DFT results

The Zn_Pd defect (site 2 of 4) in PtPd9Bi2 intermetallic in P4/mmm (1-in-18 replacement) was studied in r²SCAN, where its density of states within about 0.4 eV of the Fermi energy equals 0.718 states/eV per atom.
Ca4GeTe5 in I4 was studied in GGA-PBEsol (remark: doubtful: two programs disagree under PBEsol), where its n at 589 nm equals 3.236.
Within TM, Pt4Au intermetallic in C2/m is found to have a computed energy band gap of 0.00 eV.
Within r²SCAN, AuTi4AsN2 in P-6m2 is found to have a density of states within about 0.2 eV of the Fermi energy of 0.429 states/eV per atom.
Within r2SCAN+SOC, the Zn_Ga defect (site 2 of 2) in Ga4Al3Sb7 (gallium aluminum antimonide) in R3 (1-in-8 replacement) (remark: doubtful: it includes the strain energy of another functional's geometry) is found to have a substitution energy E_sub of 0.53 eV.
double perovskite NbCoSr2O6 in Fm-3m was studied in HSE06, where its computed widest gap in the density of states around EF equals 3.653 eV and its computed E_LUMO − E_HOMO equals 3.653 eV.
The (0 0 1) surface plane of AuBiAs (gold bismuth arsenide) in P213 (6.6 Å thick) was studied in PET-MAD-S 1.6 (machine-learned potential), where its specific surface energy equals 0.48 J m⁻².
Within r²SCAN, Sc2ZnAl2 intermetallic in P4/mbm is found to have a lattice parameter along the a axis of 6.570 Å, a lattice parameter c of 4.406 Å, a density ρ of 3.654 g/cm^3, a mean nearest-neighbour (NN) spacing of 2.667 Å and a shortest interatomic distance of 2.543 Å.